DFT results

Ti2SiN in R3m, no. 160 / PBEsol+SOC (remark: doubtful: it includes the strain energy of another functional's geometry) / enthalpy of formation -1.36 eV atom⁻¹
MgScHf in P3m1, no. 156 / HSE / enthalpy of formation 0.03 eV atom⁻¹
TaNi5 in F-43m / LDA / enthalpy of formation -0.27 eV atom⁻¹
SrYSn4 in I-4m2, no. 119 / r²SCAN / enthalpy of formation -0.43 eV atom⁻¹
In5NP4 in Imm2, no. 44 / r²SCAN+rVV10 / enthalpy of formation -0.24 eV atom⁻¹
AuCuCl6 in R-3, no. 148 / r²SCAN / enthalpy of formation -0.37 eV atom⁻¹
Pt3Tl in Pm-3m / PET-OMAD-S (machine-learned potential) / enthalpy of formation -0.04 eV atom⁻¹
gallium(II) sulfide (GaS) in R-3m, no. 166 / RPA@r²SCAN / enthalpy of formation -0.87 eV atom⁻¹ [experiment: GaS (P63/mmc): formation enthalpy = -50 kcal/mol, or -1.08 eV/atom (298 K)]
ZrPd2 in Fddd, no. 70 / LDA / enthalpy of formation -0.79 eV atom⁻¹
BaCuSi in P63/mmc / PET-OMat-S (machine-learned potential) / enthalpy of formation -0.24 eV atom⁻¹
CsAgPbF6 in P312, no. 149 / GGA-PBEsol / enthalpy of formation -1.96 eV atom⁻¹
PbCdSe2 in R3m, no. 160 / LDA / enthalpy of formation -0.43 eV atom⁻¹